ScIn₂GaO₆ (R3)
functional: DFT (PBE)
remark: doubtful: it includes the strain energy of another functional's geometry
ΔE_mix vs. R3 ScIn₃O₆ and R3 ScGa₃O₆: 9.347 meV atom⁻¹